HfZr2PtTe8 (space group P3m1), Se substituting for Te (site 3 of 8), 1 in 32 by vdW-DF-C09 → density of states within about 0.4 eV of the Fermi level 0.279 states/eV per atom
Ge3SiC (space group C2/m), substitutional P impurity at the C site, 1/6 substitution by DFT-PBEsol → density of states within about 0.4 eV of the Fermi level 0.108 states/eV per atom
Hf4GeC2S (space group P-6m2), neutral Hf vacancy (site 2 of 2), simulation box of 32 atoms by DFT-PBEsol → density of states within about 0.4 eV of the Fermi level 0.277 states/eV per atom
Ta2Se (space group P4/nmm), substitutional B impurity at the Se site, 1/8 substitution by hybrid DFT (HSE06) → density of states within about 0.4 eV of the Fermi level 0.336 states/eV per atom
Ti5Ga2Sn (space group Fmmm) by DFT (LDA) → density of states within about 0.4 eV of the Fermi level 1.256 states/eV per atom
Ti3Pt2PdZn2Al (space group Amm2), neutral Pt-on-Zn antisite defect, simulation box of 27 atoms by DFT-PBEsol → density of states within about 0.4 eV of the Fermi level 0.702 states/eV per atom
Sc4Pt3Ga (space group R-3m), neutral Pt vacancy (8-fold site), simulation box of 32 atoms by rev-vdW-DF2 → density of states within about 0.4 eV of the Fermi level 0.661 states/eV per atom
UPtGa (space group P-62m) by DFT (LDA) → density of states within about 0.4 eV of the Fermi level 1.874 states/eV per atom, spin polarisation near the Fermi level 63.39 %, largest spin moment on one atom 1.671 μB